Simulation summary

VGeO4 (110) surface in I4_1md, tetragonal, slab thickness = 6.6 Å
functional: r2SCAN
maximum local spin moment: 1.268 μ_B

U2N2S in P-3m1, trigonal
functional: HSE06
maximum local spin moment: 1.503 μ_B
expt.: ordered moment 1.3 μB (for U, 4.2 K)

MnTa2F12 in P-1, triclinic, free-standing 2D crystal, 2-layer
functional: HSE06
maximum local spin moment: 4.457 μ_B

LaCrS3 in Pnma, (001) surface, 6.5 Å film
functional: HSE06
maximum local spin moment: 3.035 μ_B

calcium iodide (CaI2) in R-3m, rhombohedral, tellurium substitutional on iodine, sublattice concentration 1/24
functional: LDA
remark: doubtful: differences from other cells or methods may come from unequal k-meshes, smearings or other settings
maximum local spin moment: 0.772 μ_B

NaMn3O6 in C2/m, monoclinic
functional: r2SCAN
remark: doubtful: the run may have ended in a false, metastable or unconverged electronic or spin state
maximum local spin moment: 2.382 μ_B

KSmPdO3 (100) surface in C2/m, monoclinic, slab thickness = 6.3 Å
functional: PBEsol
maximum local spin moment: 5.099 μ_B

SrMn2F6 (10-11) surface in P-31m, trigonal, slab thickness = 14.0 Å
functional: HSE06
remark: doubtful: the result may have an error that comes from the set-up or the analysis
maximum local spin moment: 4.468 μ_B